Simulation summary

1. bare W(110), ordered monolayer of the carboxylic acid C12H24O3 (R-COOH → RCOO* + ½ H2, R = 11-hydroxyundecyl), 3.54 molecules per nm², 1 per cell: optB88-vdW on rev-vdW-DF2 geometries (remark: not checked against measurements; a carboxylate has bent over, and binds through its carbon too) ΔE$_{rxn}$ per molecule (vs uncoated surface + gas, negative if favourable) -3.58 eV
2. bare Au(111) surface, ordered monolayer of the carboxylic acid C5H10O2 (R-COOH → RCOO* + ½ H2, R = butyl), areal density 4.58 nm⁻², 1-molecule supercell: rev-vdW-DF2 (remark: not checked against measurements; without the herringbone reconstruction) ΔE$_{rxn}$ per molecule (vs uncoated surface + gas, negative if favourable) 0.00 eV, reaction energy per unit area relative to the uncoated surface and gas-phase molecules (negative = favorable) 0.0 eV/nm², Φ$_{bare}$ 5.44 eV
3. bare Co(0001), ordered monolayer of the thiol C12H23F3S (R-SH → RS* + ½ H2, R = 12,12,12-trifluorododecyl), 3.17 molecules per nm², 1 per cell: rev-vdW-DF2 (remark: not checked against measurements) ΔE$_{rxn}$ per molecule (vs uncoated surface + gas, negative if favourable) -2.75 eV, reaction energy per unit area relative to the uncoated surface and gas-phase molecules (negative = favorable) -8.7 eV/nm², Φ$_{bare}$ 5.23 eV
4. clean TiO$_{2}$ anatase (101), ordered monolayer of the carboxylic acid C19H38O2 (R-COOH → RCOO* + H*, R = octadecyl, H* on a surface anion), areal density 2.58 nm⁻², 1-molecule supercell: BEEF-vdW on rev-vdW-DF2 geometries (remark: not checked against measurements) ΔE$_{rxn}$ per molecule (vs uncoated surface + gas, negative if favourable) -2.11 eV
5. bare Mo(110) surface, ordered monolayer of the phosphonic acid C2H7O3P (R-PO(OH)2 → RPO3H* + ½ H2, R = ethyl), areal density 4.09 nm⁻², 2-molecule supercell: BEEF-vdW on rev-vdW-DF2 geometries (remark: not checked against measurements) ΔE$_{rxn}$ per molecule (vs uncoated surface + gas, negative if favourable) -2.27 eV, Φ$_{bare}$ 4.80 eV
6. adsorbate-free TiN(100), ordered monolayer of the thiol C2H6S (R-SH → RS* + ½ H2, R = ethyl), areal density 4.48 nm⁻², 2-molecule supercell: r²SCAN+rVV10 on rev-vdW-DF2 geometries (remark: not checked against measurements) ΔE$_{rxn}$ per molecule (vs uncoated surface + gas, negative if favourable) -1.39 eV, Φ$_{bare}$ 2.78 eV
7. dimerized Ge(100)-(2×1) with each dimer atom's dangling bond saturated by one H, ordered monolayer of the alkene C13H26 (Ge-H* + R-CH=CH2 → Ge-CH2CH2R*, R = undecyl), areal density 3.13 nm⁻², 1-molecule supercell: BEEF-vdW on rev-vdW-DF2 geometries (remark: not checked against measurements) ΔE$_{rxn}$ per molecule (vs uncoated surface + gas, negative if favourable) -1.79 eV
8. bare Cu(100) surface, ordered monolayer of the phosphonic acid C8H19O3P (R-PO(OH)2 → RPO3H* + ½ H2, R = octyl), areal density 4.51 nm⁻², 2-molecule supercell: optB88-vdW on rev-vdW-DF2 geometries (remark: not checked against measurements) ΔE$_{rxn}$ per molecule (vs uncoated surface + gas, negative if favourable) -2.75 eV
9. bare monoclinic HfO2(-111), ordered monolayer of the thiol C12H10S (R-SH → RS* + H*, R = biphenyl-4-yl, H* on a surface anion), 2.29 molecules per nm², 1 per cell: BEEF-vdW on rev-vdW-DF2 geometries (remark: not checked against measurements) ΔE$_{rxn}$ per molecule (vs uncoated surface + gas, negative if favourable) -1.76 eV
10. adsorbate-free Cu$_{2}$O(111), ordered monolayer of the carboxylic acid C5H10O2 (R-COOH → RCOO* + H*, R = butyl, H* on a surface anion), areal density 4.84 nm⁻², 3-molecule supercell: optB88-vdW on rev-vdW-DF2 geometries (remark: not checked against measurements; a non-stoichiometric surface may be more stable; not every molecule is bonded to the surface; protons moved, so the layer isn't quite the equation's product; includes a rearrangement of the surface) ΔE$_{rxn}$ per molecule (vs uncoated surface + gas, negative if favourable) -1.79 eV
11. hydroxyl-terminated α-Al$_{2}$O$_{3}$(0001) (bridging OH, 15.3 nm⁻²), ordered monolayer of the aminosilane C10H17NSi (O-H* + R-SiMe2(NMe2) → O-SiMe2R* + HNMe2, R = phenyl), areal density 2.04 nm⁻², 2-molecule supercell: optB88-vdW on rev-vdW-DF2 geometries (remark: not checked against measurements) ΔE$_{rxn}$ per molecule (vs uncoated surface + gas, negative if favourable) -0.94 eV
12. low-cristobalite SiO$_{2}$(101) with single (non-geminal) silanols at an areal density of 4.9 nm⁻², ordered monolayer of the silanetriol C12H12O3Si (O-H* + R-Si(OH)3 → O-Si(OH)2R* + H2O, R = biphenyl-4-yl), areal density 2.45 nm⁻², 1-molecule supercell: r²SCAN+rVV10 on rev-vdW-DF2 geometries (remark: not checked against measurements; the silanes aren't cross-linked) ΔE$_{rxn}$ per molecule (vs uncoated surface + gas, negative if favourable) -1.44 eV
13. β-Si$_{3}$N$_{4}$(0001) with OH at 6.0 × 10¹⁴ cm⁻² and NH at 6.0 × 10¹⁴ cm⁻², ordered monolayer of the silanetriol C18H40O3Si (O-H* + R-Si(OH)3 → O-Si(OH)2R* + H2O, R = octadecyl), areal density 2 nm⁻², 1-molecule supercell: BEEF-vdW on rev-vdW-DF2 geometries (remark: not checked against measurements; the silanes aren't cross-linked) ΔE$_{rxn}$ per molecule (vs uncoated surface + gas, negative if favourable) -1.78 eV
14. clean monoclinic ZrO$_{2}$($\bar{1}$11), ordered monolayer of the amine C12H27N (R-NH2 → RNH2*, R = dodecyl), areal density 4.51 nm⁻², 2-molecule supercell: r²SCAN+rVV10 on rev-vdW-DF2 geometries (remark: not checked against measurements) ΔE$_{rxn}$ per molecule (vs uncoated surface + gas, negative if favourable) -1.99 eV
15. bare Ru(0001) surface, ordered monolayer of the phosphonic acid C11H26NO3P (R-PO(OH)2 → RPO3H* + ½ H2, R = 11-aminoundecyl), areal density 4.54 nm⁻², 2-molecule supercell: optB88-vdW on rev-vdW-DF2 geometries (remark: not checked against measurements) ΔE$_{rxn}$ per molecule (vs uncoated surface + gas, negative if favourable) -3.53 eV
16. clean monoclinic WO$_{3}$(001), ordered monolayer of the phosphonic acid C11H25O3P (R-PO(OH)2 → RPO3H* + H*, R = undecyl, H* on a surface anion), areal density 3.69 nm⁻², 2-molecule supercell: BEEF-vdW on rev-vdW-DF2 geometries (remark: not checked against measurements; protons moved, so the layer isn't quite the equation's product) ΔE$_{rxn}$ per molecule (vs uncoated surface + gas, negative if favourable) -1.95 eV